Simulation summary

At the B3LYP-D4/C-PCM level, the transition state in the aqueous cleavage of the Ta-N bond of TaO(OH)2-NHTaO(OH)2 (a cluster model of the oxidised surface of a nitride of Ta) by water (3 further explicit waters, in pure water, hydrolysis; at this point: Ta-N breaks) shows an imag. freq. (abs. value) of 56 cm^-1.